PET-MAD-S 1.6 (machine-learned potential) predicts that W6Mo in C2/m (remark: without LO-TO splitting) has a top optical phonon of 214 cm-1.
SevenNet-0 (machine-learned potential) gives ordered Sc0.5In0.5N in Pmmn, #59 (remark: without LO-TO splitting) a top optical phonon of 492 cm-1.
MACE-MPA-0 (machine-learned potential) gives MnTiAsSb in P3m1, #156 (remark: without LO-TO splitting) a top optical phonon of 215 cm-1.
MACE-MPA-0 (machine-learned potential) predicts that LiCuIn4 in I422, #97 (remark: without LO-TO splitting) has a top optical phonon of 346 cm-1.
PET-OMAD-S (machine-learned potential) gives CaMgC2N4 in C2/m (remark: without LO-TO splitting) a top optical phonon of 2077 cm-1.
PET-OMat-S (machine-learned potential) predicts that HfZr5N6 in C2/m, #12 (remark: without LO-TO splitting) has a top optical phonon of 491 cm-1.
PET-OMat-S (machine-learned potential) predicts that TiPdSi2 in P21/m, #11 (remark: without LO-TO splitting) has a top optical phonon of 457 cm-1.
DFT (PBE) predicts that Hf3CN2 in I4/mmm, #139 (remark: without LO-TO splitting) has a top optical phonon of 568 cm-1.
DFT (PBEsol) predicts that RuNiGe2 in Pmn21 (remark: without LO-TO splitting) has a top optical phonon of 311 cm-1.
EAM (force field) gives Pt2AgCu4Al3 in Cm, #8 (remark: doubtful: it relaxed to a cell whose proportions differ from the given one's by over 8%; without LO-TO splitting) a top optical phonon of 296 cm-1.
DFT (PBEsol) gives WSiC2 in P3m1, #156 (remark: without LO-TO splitting) a top optical phonon of 783 cm-1.
PET-OMAD-S (machine-learned potential) predicts that Ti5NbN6 in C2/m, #12 (remark: without LO-TO splitting) has a top optical phonon of 618 cm-1.
MACE-MPA-0 (machine-learned potential) predicts that HfZrTiN3 in Imm2, #44 (remark: without LO-TO splitting) has a top optical phonon of 520 cm-1.
MACE-MPA-0 (machine-learned potential) gives InGaAlP3 in P3m1, #156 (remark: without LO-TO splitting) a top optical phonon of 425 cm-1.
DFT (PBEsol) gives Ta2VN3 in P-62m (remark: without LO-TO splitting) a top optical phonon of 722 cm-1.
PET-OMat-S (machine-learned potential) gives ordered Hf0.5Zr0.5N in P-6m2, #187 (remark: without LO-TO splitting) a top optical phonon of 625 cm-1.
Stillinger-Weber (force field) predicts that Cd2HgSeTe2 in Imm2 (remark: without LO-TO splitting) has a top optical phonon of 228 cm-1.
DFT (PBEsol) predicts that SnSi3CGe3 in Cm, #8 (remark: without LO-TO splitting) has a top optical phonon of 747 cm-1.
MACE-MPA-0 (machine-learned potential) gives TiCrN2 in P4/mmm, #123 (remark: without LO-TO splitting) a top optical phonon of 415 cm-1.
SevenNet-l3i5 (machine-learned potential) predicts that PdNi2 in P-3m1 (remark: without LO-TO splitting) has a top optical phonon of 279 cm-1.
MACE-MPA-0 (machine-learned potential) predicts that TiTaCoAl3 in Amm2 (remark: without LO-TO splitting) has a top optical phonon of 347 cm-1.
PET-OMat-S (machine-learned potential) gives PdZnAl4 in I422, #97 (remark: without LO-TO splitting) a top optical phonon of 300 cm-1.
DFT (PBE) predicts that ordered ZnSe0.5Te0.5 in P3m1, #156 (remark: without LO-TO splitting) has a top optical phonon of 197 cm-1.
PET-OMAD-S (machine-learned potential) gives ordered PtGe0.5Si0.5 in Pmc21, #26 (remark: without LO-TO splitting) a top optical phonon of 380 cm-1.
MACE-MPA-0 (machine-learned potential) gives Pb2SnSe2Te in I4/mmm, #139 (remark: without LO-TO splitting) a top optical phonon of 114 cm-1.
PET-OMat-S (machine-learned potential) predicts that Nb3MoCo2 in Fmm2 (remark: without LO-TO splitting) has a top optical phonon of 304 cm-1.
MACE-MPA-0+D3(BJ) (machine-learned potential) predicts that InGaSe2 in P-3m1 (remark: without LO-TO splitting) has a top optical phonon of 260 cm-1.
DFT (PBEsol) gives Ti2VCN2 in P3m1, #156 (remark: without LO-TO splitting) a top optical phonon of 680 cm-1.
PET-OMat-S (machine-learned potential) predicts that YSc5N6 in C2/m, #12 (remark: without LO-TO splitting) has a top optical phonon of 624 cm-1.
DFT (PBE) predicts that AuInSeTe in R3m, #160 (remark: without LO-TO splitting) has a top optical phonon of 154 cm-1.
DFT (LDA) predicts that a two-dimensional crystal of 2H graphite (C) (2 layers thick) (remark: without LO-TO splitting) has a top optical phonon of 1611 cm-1.
DFT (PBEsol) predicts that Ru5Rh2 in C2/m, #12 (remark: without LO-TO splitting) has a top optical phonon of 224 cm-1.